rhombohedral Mg6Ga5N (R-3c, no. 167), neutral Mg(i), vs. pure elements, 24 atoms/cell | PET-MAD-S 1.6 (machine-learned potential) | E_f: 1.2 eV
orthorhombic HfTi3C2N2 (Pmmm, no. 47), neutral Va(Hf), 32-atom supercell | DFT (r2SCAN) | average outward displacement of the defect's nearest neighbors: 0.041 Å | maximum change in position of a host atom: 0.094 Å
tetragonal Sc3RhGa2 (110) (P4/mmm, no. 123), 4.6 Å thin film | hybrid DFT (HSE06) | density of states within about 0.2 eV of the Fermi energy: 0.813 states/eV per atom
tetragonal Nb2VPt (P4_2/mmc, no. 131), Hf(V), substitution level 1/8 | DFT (PBEsol) (remark: doubtful: the cells may be in different spin or electronic states, so their differences needn't come from the stated change) | total magnetic moment per cell: 0.680 Bohr magnetons
tetragonal Zr2Au2AlGa (P-4m2, no. 115) | WC | harmonic mean of the directional hole effective masses: 0.265 m₀
tetragonal La4YGa5 (P4/mmm, no. 123) | HSE12s | density of states within about 0.2 eV of the Fermi energy: 0.379 states/eV per atom
monoclinic Ta4Nb2TiC7 (Cm, no. 8), neutral Ta(Nb) (site 2 of 2), 42-atom supercell | DFT (PBEsol) (remark: doubtful) | density of states within about 0.4 eV of the Fermi energy: 0.339 states/eV per atom
L12 NbRu3, Zr(Nb), 11.1% Zr doping | r²SCAN+D3(BJ)-ATM | density of states within about 0.4 eV of the Fermi energy: 1.071 states/eV per atom